Simulation summary

adsorbed Ta monomer on Rh(111) stretched biaxially by 3%; RPBE (remark: the same calculation in r2SCAN+rVV10 missed its lab check on metal adatoms); adatom adsorption energy, E_ads = E(slab+atom) − E(slab) − E(atom): -7.522 eV
OH-terminated α-Al2O3(0001) with 15.3 bridging OH nm⁻², band of the bend of OH bonded to two Al (the highest in wavenumber of 3 such; 6 modes per cell) at the reacting site before the step O-H* + HfBr4 → O-HfBr3* + HBr, simulation cell of 1.4 nm²; DFT-PBEsol (remark: not checked against measurements; rough, from few k-points); IR intensity per cell summed over both in-plane directions: 990 km/mol
amorphous In-Ga-Zn oxide (In:Ga:Zn = 2:3:1), O atom (bonded to 1 In and 2 Ga; 3.97 Å from the defect) at an O vacancy holding two H (charge +2; as one H on metal and a hydroxyl; the missing O was bonded to 1 In and 2 Ga; nearest metals Ga at 1.9 Å, In at 1.9 Å, Ga at 3.1 Å, Ga at 3.2 Å and Ga at 3.6 Å); DFT-r2SCAN (remark: such values missed their lab check; a learned potential made the glass; includes a lasting rearrangement of the glass); nuclear quadrupole coupling constant C_Q of ¹⁷O: 4.39 MHz; EFG tensor asymmetry: 0.35
SiO2 on Si0.75Ge0.25(001) biaxially strained to the Si lattice constant, O atom (bonded to 2 Si at 1.60 Å with an angle of 164°; 5.5 Å from the defect's centre; 3.6 Å into the amorphous SiO2 from the interface) at interstitial H (charge +1; 4.8 Å into the amorphous SiO2 from the interface) in a stack; PBEsol ΔSCF on HSE06 geometries (remark: atoms' shifts narrowly missed their lab check; one small model of the interface; the alloy is an ordered stand-in); ΔBE(O 1s) vs. the interior mean of defect-free amorphous SiO2: 0.47 eV; initial-state (IS) core-level shift ΔEIS of O 1s, with the mean binding energy inside the defect-free amorphous SiO2 taken as zero: 0.50 eV; screening contribution to the O 1s binding-energy shift with respect to the average inside the a-SiO2 without the defect: -0.03 eV
additional H atom in a-Ti47N33O20, ensemble average over cells, no zero-point contribution; PBEsol on rescaled r²SCAN geometries (remark: not checked against measurements; for H in metallic glasses such barriers are mostly above the measured ones; a learned potential made the glass); activation energy of permeability (per atom, from H2 gas): 1.01 eV; diffusion barrier: 1.63 eV
non-crystalline In-Ga oxide of metal composition In:Ga = 1:1, In atom (bonded to 5 O; 3.36 Å from the defect) at an O vacancy (charge 0; the missing O was bonded to 3 Ga; nearest metals Ga at 1.5 Å, Ga at 1.6 Å, Ga at 2.4 Å, In at 3.4 Å and Ga at 3.4 Å); HSE06 on r²SCAN geometries (remark: such values missed their lab check, which had only other elements; a learned potential made the glass); ¹¹⁵In quadrupolar coupling constant C_Q: 280 MHz
non-crystalline Ga-Zn oxide of metal composition Ga:Zn = 1:1, Ga atom (with a share of the trapped electrons; neighbours O at 1.87, 1.89 and 2.10 Å; nearest metal Ga at 2.55 Å; 1.47 Å from the defect) at an O vacancy (charge 0; the missing O was bonded to 2 Ga and 1 Zn; nearest metals Ga at 1.5 Å, Ga at 1.7 Å, Ga at 3.5 Å, Ga at 3.6 Å and Zn at 3.6 Å); r²SCAN ΔSCF (remark: not checked against measurements; a learned potential made the glass; includes a lasting rearrangement of the glass); Ga 2p binding energy relative to the average for gallium in the defect-free film: 0.13 eV
O vacancy near the o-HfO2(100)/a-Al2O3 interface, 4.2 Å into the amorphous Al2O3 from interface 1, at a site bonded to 3 Al, Fermi level at the VBM of orthorhombic HfO2, against O2 molecules; HISS (remark: one site in one model; not checked against measurements); defect formation energy E_f for q = +1: 2.71 eV; defect formation energy E_f for q = 0: 7.02 eV
monoclinic ZrO2 (P21/c), Hf on Zr's site next to interstitial H, charge -1, atom: Hf with 7 O at 2.05 to 2.24 Å, part of the defect; HSE06 ΔSCF on r²SCAN geometries (remark: such values missed their lab check, which had only other elements; the frozen core may make Hf's shifts 10 to 20% too large); Hf 4f XPS chemical shift vs. Hf on the Zr site (q = 0): -0.43 eV
non-crystalline In-Zn oxide of metal composition In:Zn = 1:2, Zn atom (neighbours O at 1.96, 2.02, 2.02 and 2.07 Å; nearest metal Zn at 3.17 Å; 2.24 Å from the defect) at interstitial H (charge +1; as a hydroxyl; nearest metals Zn at 2.2 Å, Zn at 2.5 Å, In at 2.6 Å, In at 2.6 Å and In at 2.8 Å); LAK ΔSCF on r²SCAN geometries (remark: not checked against measurements; a learned potential made the glass; without the cell's charged background, about 0.2 eV higher per unit of positive charge); Zn 2p binding energy relative to the average for zinc in the defect-free film: 0.24 eV
Si at the Σ27 (115)[1-10] symmetric tilt grain boundary in fcc Cu, substituting for Cu 0.7 Å from the boundary plane, one solute atom per 1.00 nm²; DFT-r2SCAN (remark: this method missed its lab check); segregation energy ΔE_seg from a bulk Cu substitutional site (negative if bound): -0.08 eV
clean GaN(10-10) surface after uptake of 8.1 Cl atoms/nm², reaction 1/2 Cl2(g) → Cl(surface), cell area 0.99 nm²; RPA@PBEsol//r²SCAN+rVV10 (remark: not checked against measurements; a rebuilt layer, which a real surface needn't reach); average reaction energy from zero to this coverage: -1.46 eV
hydroxyl-covered monoclinic HfO2(-111) with OH densities of 2.3 nm⁻² (terminal) and 2.3 nm⁻² (bridging), W atom (in Cl5W; bonded to 5 Cl, and to O of the surface) of reacted WCl6 (split into Cl5W (on Hf and O) and Cl (on Hf)), at a coverage of 0.76/nm²; r²SCAN on r²SCAN+rVV10 geometries (remark: other products may be lower); initial-state Bader charge of W (no core hole): 2.61 e
fluorinated wurtzite ZnO(10-10), with 11.9 F per nm², surface Zn atom (bonded to O and 2 F, and to N of the adsorbate; 0.2 Å below the adsorbate-free surface's top heavy atom) beside intact adsorbed SiMe2(NMe2)2, coverage 0.75 per nm²; r²SCAN+rVV10 (remark: the surface is metastable, as it has a lower form; a bond of the surface opens); zinc–oxygen bond length: 1.93 angstrom; Zn-F bond length (min): 1.99 angstrom; max. Zn-F bond distance: 2.00 angstrom; surface–adsorbate Zn–N bond length: 2.10 angstrom
CuBr(110) slab, reaction Cu* + Br* + 2 CO(g) → Cu vacancy + CuBr(CO)2(g) at a top Cu atom (originally bonded to 3 Br), cell area 1.78 nm²; r²SCAN+rVV10 (remark: not checked against measurements; the whole slab distorted, so it may not be the real surface); energy change of the overall reaction per etched atom: 0.04 eV
alpha-Ga2O3 (R-3c), As on O's site; DFT-r2SCAN; net atomic charge of As from Bader analysis, defect charge state +7: 2.86 e
CH3N on θ-CuAl2(101), Al/Cu termination; r²SCAN+rVV10//rev-vdW-DF2 (remark: the same calculation in rev-vdW-DF2 missed its lab check); formation energy taking CH4(g), NH3(g) and H2(g) as reference states: 0.39 eV
non-crystalline In-Zn oxide of metal composition In:Zn = 5:1, In atom (neighbours O at 2.15, 2.23, 2.33, 2.34, 2.51 and 2.56 Å; H at 1.73 Å; nearest metal Zn at 3.29 Å; 1.73 Å from the defect) at an O vacancy with one H 2.8 Å away (charge -1; as H on metal; the missing O was bonded to 3 In; the metals nearest to the vacant site are In at 1.5 Å, In at 1.9 Å, In at 2.3 Å, In at 2.8 Å and In at 3.4 Å); LAK ΔSCF on r²SCAN geometries (remark: not checked against measurements; a learned potential made the glass; metals trap two of the electrons, and in HSE06 such forms are almost never as stable as charge +1; without the cell's charged background, about 0.2 eV higher per unit of positive charge); In 3d binding energy relative to the average for indium in the defect-free film: -0.03 eV
AlN(0001), with three F for every four top Al atoms, surface Al atom (bonded to 3 N, and to O of the adsorbate; 1.7 Å below the adsorbate-free surface's top heavy atom) beside intact adsorbed EtOH, coverage 1.00 per nm²; PBEsol ΔSCF on r²SCAN+rVV10 geometries (remark: its lab check passed, but had no case like this; the slab has an unscreened polarization field; the slab's own field lowers the top's lines by roughly 0.55 eV against the substrate's; its calibration, in a metal, may not carry over; a bond of the surface opens); BE(Al 2p3/2) relative to E_vac of the surface prior to adsorption (single-line experimental calibration): 80.15 eV
zinc-blende ZnS (F-43m), Ge interstitial defect (Ge_i), in the lowest-energy configuration along its migration path; DD-r²SCAN (remark: a rival form or path lies close; not checked against measurements); relaxation volume in charge state 0: 31.7 Å³
adsorbed Al(C2H5)3 on a NiAl(110) surface terminated by aluminum and nickel and already carrying 1.2 acetylacetonate ligands per square nanometer, 1.64 nm² cell, acac: acetylacetonate; rev-vdW-DF2; shortest Al-Ni distance (adsorbate Al, surface Ni): 2.42 angstrom; shortest Al-Al bond length at the adsorbate/surface interface: 2.84 angstrom; shortest C-Al distance (adsorbate C, surface Al): 2.15 angstrom; maximum Al-C bond length within the adsorbate: 2.40 angstrom; d(C–C) in the adsorbate: 1.53 angstrom
reaction Ru(EtCp)* → Ru* + (EtCp)* on Al/Ru-terminated RuAl(110); optB88-vdW//rev-vdW-DF2 (remark: this method puts whole depositions too far uphill); ΔEr (each adsorbed species calculated separately): 1.06 eV
amorphous InGaZnO_x (In/Ga/Zn molar ratio 4/1/1), O atom (bonded to 3 In; 1.81 Å from the defect) at interstitial H (charge -1; as a hydroxyl; nearest metals In at 2.6 Å, In at 2.7 Å, In at 2.7 Å, In at 3.0 Å and In at 3.1 Å); DFT-r2SCAN (remark: not checked against measurements; a learned potential made the glass; it may ionize in a larger cell; metals trap two of the electrons, and in HSE06 such forms are almost never as stable as charge +1; without the cell's charged background, about 0.2 eV higher per unit of positive charge; with the core hole its sign may differ); initial-state contribution to the O 1s binding energy shift from the average over O atoms in the defect-free film: -0.52 eV; initial-state ΔBE(O 1s) vs. the same atom without the defect: 0.11 eV
non-crystalline In-Ga oxide of metal composition In:Ga = 1:2, O atom (bonded to 2 In and 1 Ga at 1.89 to 2.13 Å), defect-free, melt-quenched sample 5; LAK on r²SCAN geometries (remark: such values missed their lab check; a learned potential made the glass); nuclear quadrupole coupling constant C_Q of ¹⁷O: 3.98 MHz
Si3N4 (amorphous, rearranged, with NH2 and NH), one impact of a neutral 50 eV Ar atom, θ = 55°, impact parameters 1.34 Å to H at 2.4 Å below the top and 1.36 Å to N at 3.0 Å below the top, T = 0 K, depth z positive into the slab from the highest host atom, z < 0 above it; r²SCAN molecular dynamics (remark: one trajectory, not a mean; a learned potential made the glass); nearest-neighbor distance dNN of the projectile at 26.6 fs: 1.85 angstrom; nearest-neighbor distance dNN of the projectile at 31.4 fs: 2.12 angstrom; nearest-neighbor distance dNN of the projectile at 43.6 fs: 1.62 angstrom; nearest-neighbor distance dNN of the projectile at 48.8 fs: 1.77 angstrom; nearest-neighbor distance dNN of the projectile at 83.6 fs: 2.78 angstrom; nearest-neighbor distance dNN of the projectile at 117.3 fs: 2.34 angstrom
α-cristobalite SiO2(101) slab with 4.9 single Si–OH groups per square nanometer of surface, reaction O-B(OEt)2* + H2O → O-B(OH)(OEt)* + EtOH (co-reactant's ligand exchange; following O-H* + B(OEt)3 → O-B(OEt)2* + EtOH; the grafted B is bonded to one O of the surface), simulation cell of area 1.63 nm²; rev-vdW-DF2//r²SCAN+rVV10 (remark: not checked against measurements); reactant Ead (negative for exothermic adsorption): -0.68 eV; reaction energy after byproduct desorption, relative to the separated reactants: 0.31 eV; energy of reaction ΔEr at the most favourable site studied (reactants and products both separated): 0.12 eV; energy of the adsorbed products relative to the separated reactants, prior to desorption: -0.54 eV; energy of desorption of the volatile reaction product: 0.86 eV
amorphous In-Ga-Zn oxide (In:Ga:Zn = 3:1:1), O atom (bonded to 1 In, 1 Ga and 1 Zn; 2.68 Å from the defect) at interstitial H (charge -1; as a hydroxyl; nearest metals Ga at 2.6 Å, Ga at 2.7 Å, In at 2.7 Å, In at 2.8 Å and In at 3.2 Å); HSE06 on r²SCAN geometries (remark: such values missed their lab check; a learned potential made the glass; metals trap two of the electrons, and in HSE06 such forms are almost never as stable as charge +1); nuclear quadrupole coupling constant C_Q of ¹⁷O: 4.77 MHz
CH3OH adsorbed on Ru(0001) precovered with 3.1 Me-amd per nm², 1.59 nm² cell, Me-amd: N,N'-dimethylacetamidinate; optB88-vdW//rev-vdW-DF2 (remark: the same calculation in rev-vdW-DF2 missed its lab check on clean surfaces; the clean surface's cell may differ in width; it binds differently on the clean surface); ΔE_ads relative to the clean surface (positive = weaker adsorption): 0.41 eV
extra Au atom in organosilicate glass (SiCOH) with one methyl group to each Si, q = 0, ensemble mean over amorphous models, lowest-energy site in each; r²SCAN+rVV10 on r²SCAN geometries (remark: not checked against measurements; the glass is a bond-switching model); heat of solution relative to bulk Au: 2.90 eV; E_sol vs. isolated Au atom: -0.92 eV
hexagonal La2O3 (P-3m1), Hf on La's site next to Hf on La's site, charge +1, spin 1/2, about C1 symmetry, nucleus: O with 1 Hf at 2.02 Å and 3 La at 2.46 to 2.72 Å, part of the defect, 2.02 Å from the atom with the most spin; DFT-HSE06 (remark: this charge is never the stable one); integrated p spin density inside the atomic PAW sphere: 0.004 electrons
amorphous In-Ga oxide (In:Ga = 1:5), O atom (bonded to 4 Ga; to 3 Ga without the defect; 3.89 Å from the defect) at interstitial H (charge +1; as a hydroxyl; nearest metals Ga at 2.4 Å, Ga at 2.5 Å, Ga at 2.9 Å, In at 3.0 Å and Ga at 3.1 Å); DFT-r2SCAN (remark: not checked against measurements; a learned potential made the glass; includes a lasting rearrangement of the glass; without the cell's charged background, about 0.2 eV higher per unit of positive charge; with the core hole its sign may differ); initial-state contribution to the O 1s binding energy shift from the average over O atoms in the defect-free film: 0.64 eV; initial-state ΔBE(O 1s) vs. the same atom without the defect: 0.20 eV
Si(100)-(2×1):H,OH with one of each on every dimer and all OH along the same edge of the row, N atom (in a molecule with no bond to the surface; bonded to 3 H; accepting an H bond from O, donating an H bond to O) of intact adsorbed NH3, at a coverage of 0.85/nm²; HSE06 ΔSCF on r²SCAN+rVV10 geometries (remark: not checked against measurements; the surface is metastable, as it has a lower form); ΔBE(N 1s) vs. gas-phase NH3 (reference N bonded to 3 H): -1.32 eV